{"formula": "clean TiN(100) surface", "case": "reaction HfCp2Cl2 → Hf(C5H5)2Cl* + Cl* (HfCp2Cl2 = dichlorobis(cyclopentadienyl)hafnium), 1.16 nm² surface unit cell", "xc": "rev-vdW-DF2//r2SCAN+rVV10", "remark": "r2SCAN+rVV10 missed its lab check on barriers", "activation barrier (from the adsorbed state) [eV]": 0.56, "transition-state energy (relative to the separated reactants) [eV]": -0.47}
{"formula": "a-SiO2 with 4.1 surface OH sites per nm²", "case": "band of the bend of OH bonded to Si (mixed with the Si-O stretch of OH bonded to Si; motion of the slab's own bonds; the higher in wavenumber of 2 such; 2 modes per cell) at the reacting site before the step O-H* + O-SiCl3* → (O)2SiCl2* + HCl (earlier: SiCl4 binds at O-H and loses Cl as HCl), 1.5 nm² supercell", "xc": "r2SCAN+rVV10", "remark": "such values missed their lab check in r2SCAN+rVV10; one small patch, and a learned potential made the glass", "harmonic wavenumber (intensity-weighted mean) [cm-1]": 1045, "harmonic wavenumber with D in place of H [cm-1]": 940}